First-principles data

* Co$_{3}$CuAl$_{2}$(110) in P4mm, 3.9 Å thin film: HISS average DOS within approximately ±0.2 eV of the Fermi level 0.220 states/eV per atom, highest spin moment of any atom 1.895 μ_B
* nickel diselenide in P$\bar{3}$m1, sheet, 5 ML: r²SCAN average DOS within approximately ±0.2 eV of the Fermi level 0.423 states/eV per atom
* LaFe$_{2}$C$_{2}$(010) in Fddd, 4.3 Å thin film: r²SCAN average DOS within approximately ±0.2 eV of the Fermi level 0.731 states/eV per atom
* Y$_{2}$Ag$_{2}$Sn in P4/mbm: GGA-PBEsol average DOS within approximately ±0.2 eV of the Fermi level 0.561 states/eV per atom, G$_{H}$ 35.38 GPa, modulus of elasticity (Hill average) 92.31 GPa, elastic modulus C$_{11}$ 119.7 GPa, elastic modulus C$_{12}$ 63.71 GPa, elastic modulus C$_{13}$ 59.72 GPa
* WRh$_{4}$Pt$_{4}$(100) in I4/mmm, 8.2 Å thin film: GGA-PBEsol average DOS within approximately ±0.2 eV of the Fermi level 1.541 states/eV per atom
* HfPtNiZn in I$\bar{4}$m2: HSEsol average DOS within approximately ±0.2 eV of the Fermi level 0.208 states/eV per atom, average Fermi velocity 2.669 10⁵ m/s
* Mg$_{5}$Pd$_{6}$Sn(001) in P2/m, 6.6 Å thin film: r²SCAN+rVV10 average DOS within approximately ±0.2 eV of the Fermi level 0.434 states/eV per atom
* Mg$_{2}$PdAu$_{8}$(110) in C2/m, 11.6 Å thin film: mBEEF average DOS within approximately ±0.2 eV of the Fermi level 0.302 states/eV per atom